Calculated properties

Task: estimate the r2SCAN + SOC + Boltzmann transport with a constant mean free path result for tetragonal Ru2CaAs2 (I4/mmm) (after r2SCAN structural relaxation) (remark: the same calculation in r2SCAN missed its lab check).
Answer: ordinary weak-field Hall coefficient at 295 K (negative if electron-like) (field along a) 2.60 ×10⁻¹⁰ m³/C, ordinary weak-field Hall coefficient at 295 K (negative if electron-like) (field along c) -4.47 ×10⁻¹⁰ m³/C and ordinary weak-field Hall coefficient at 295 K (negative if electron-like) (averaged over directions) 0.242 ×10⁻¹⁰ m³/C

Q: What does r2SCAN + Boltzmann transport with a constant mean free path give for orthorhombic Bi2Hf (Pnnm) (r²SCAN meta-GGA geometry, axes labelled b, a, c from longest to shortest) (remark: this method missed its lab check; without dispersion, so weakly bound layers or chains may lie too far apart; the mean Hall coefficient's sign depends on the scattering that is assumed; the bands' parts of the mean Hall coefficient nearly cancel, so unequal scattering could change even its sign; so anisotropic that a polycrystal's value can lie far from the mean)?
A: The ordinary weak-field Hall coefficient at 295 K (negative if electron-like) (field along a) is 35.4 ×10⁻¹⁰ m³/C, the ordinary weak-field Hall coefficient at 295 K (negative if electron-like) (field along b) is 21.6 ×10⁻¹⁰ m³/C, the ordinary weak-field Hall coefficient at 295 K (negative if electron-like) (field along c) is 1.33 ×10⁻¹⁰ m³/C and the ordinary weak-field Hall coefficient at 295 K (negative if electron-like) (averaged over directions) is 19.5 ×10⁻¹⁰ m³/C.

Task: estimate the PBEsol + Boltzmann transport with a constant mean free path result for hexagonal Pt2LuB (P6222) (after r2SCAN structural relaxation) (remark: the same calculation in r2SCAN missed its lab check; the mean Hall coefficient's sign depends on the scattering that is assumed).
Answer: ordinary weak-field Hall coefficient at 295 K (negative if electron-like) (field along a) 22.1 ×10⁻¹⁰ m³/C, ordinary weak-field Hall coefficient at 295 K (negative if electron-like) (field along c) 13.3 ×10⁻¹⁰ m³/C and ordinary weak-field Hall coefficient at 295 K (negative if electron-like) (averaged over directions) 19.2 ×10⁻¹⁰ m³/C

Task: estimate the PBEsol + Boltzmann transport with a constant relaxation time result for tetragonal Al3Ru4B2 (P4/mmm) (after r2SCAN structural relaxation) (remark: the same calculation in r2SCAN missed its lab check on Hall coefficients for a constant mean free path; the mean Hall coefficient's sign depends on the scattering that is assumed; so anisotropic that a polycrystal's value can lie far from the mean).
Answer: ordinary weak-field Hall coefficient at 295 K (negative if electron-like) (field along a) 2.51 ×10⁻¹⁰ m³/C, ordinary weak-field Hall coefficient at 295 K (negative if electron-like) (field along c) 0.907 ×10⁻¹⁰ m³/C and ordinary weak-field Hall coefficient at 295 K (negative if electron-like) (averaged over directions) 1.98 ×10⁻¹⁰ m³/C